Q: What does RPBE give for Co diffusion along the [1-100] symmetric tilt boundary with a (11-24) boundary plane in hcp Ru (remark: the same calculation in r2SCAN missed its lab check)?
A: The segregation energy from its most stable site in bulk Ru (negative if bound) is -0.30 eV.